Compound; Space group; Method; Theoretical direct gap Eg^dir [eV]; Theoretical energy gap including spin-orbit interaction [eV]; Theoretical SOC-corrected minimum direct gap [eV]
Ba3Ta6Si4O26; P-62m; HSE06; 4.65; 4.63; 4.63